crystal, space group, system, functional, effective mass of electrons [m_e]
C2 Si1 Ti1, "P63mc, #186", +1.5% (0001) biaxial strain, PBEsol, 0.39
Cd3 S4 Zn1, "Pm, #6", +0.5% (001) biaxial strain, PBEsol, 0.12